With r²SCAN, we obtain for pyrite-type PbO2 [Pa-3] a shear modulus of 65 GPa and a Young's modulus of 172 GPa.
Calculations on Ru3Ga [P63/mmc] with r²SCAN yield a shear modulus of 30 GPa and a Young's modulus of 88 GPa.
With r²SCAN+rVV10, we obtain for Se<sub>4</sub>N<sub>4</sub> [C2/c] a shear modulus of 8 GPa and a Young's modulus of 20 GPa.
Measurements on TiAl2O5 (Cmcm) find a Young's modulus of 17 GPa (ceramic). Calculations on TiAl<sub>2</sub>O<sub>5</sub> [P2/m] with r²SCAN yield a shear modulus of 102 GPa and a Young's modulus of 260 GPa.
In experiments on ZnS (F-43m), the shear modulus is 32.3 GPa (sphalerite, isotropic polycrystalline average) and the Young's modulus is 74.5 GPa (Cleartran grade). With r²SCAN, we obtain for zinc-blende ZnS a shear modulus of 36 GPa and a Young's modulus of 93 GPa.
Calculations on Be<sub>2</sub>SiC<sub>2</sub> [Pmm2] with r²SCAN yield a shear modulus of 215 GPa and a Young's modulus of 482 GPa.
With r²SCAN, we obtain for Al2Si34C35O [Pmm2] a shear modulus of 193 GPa.
Calculations on Ti<sub>3</sub>N [P6<sub>3</sub>22] with r²SCAN yield a shear modulus of 77 GPa and a Young's modulus of 201 GPa.
Calculations on Na4Ga3Ge3O12(BH4) [P-43n] with r²SCAN yield a shear modulus of 21 GPa and a Young's modulus of 56 GPa.
With r²SCAN, we obtain for Hf2Pt2In [P42/mnm] a shear modulus of 60 GPa and a Young's modulus of 161 GPa.
With r²SCAN+U, we obtain for Cu<sub>3</sub>BaSi<sub>4</sub>O<sub>12</sub> [C2/m] a shear modulus of 45 GPa and a Young's modulus of 119 GPa.
Calculations on Cd<sub>2</sub>Pd<sub>2</sub>Ba [I4/mmm] with r²SCAN yield a shear modulus of 18 GPa and a Young's modulus of 50 GPa.
With r²SCAN+rVV10, we obtain for Bi<sub>8</sub>Rh<sub>5</sub> [P-1] a shear modulus of 27 GPa and a Young's modulus of 72 GPa.
With r²SCAN, we obtain for C8ErMo15 [No. 8] a shear modulus of 141 GPa and a Young's modulus of 360 GPa.
With GGA-PBEsol, we obtain for Ni<sub>2</sub>KP<sub>4</sub> [I4/mmm] a shear modulus of 42 GPa and a Young's modulus of 111 GPa.
With r²SCAN, we obtain for Co<sub>7</sub>Mg<sub>4</sub>P<sub>6</sub> [Im-3m] a shear modulus of 115 GPa and a Young's modulus of 280 GPa.